First-principles data

[ωB97X-D3(BJ)] gaseous W(CO)5(thf)⁺, doublet, cation of: pentacarbonyl(tetrahydrofuran)tungsten: Hirshfeld charge on the W atom = 0.17 e, least positive Hirshfeld charge on one carbonyl ligand = 0.07 e, most positive Hirshfeld charge on one carbonyl ligand = 0.10 e, Hirshfeld charge on the tetrahydrofuran ligand = 0.38 e, Hirshfeld spin population on the W atom = 0.60, lowest Hirshfeld spin population on one carbonyl ligand = 0.05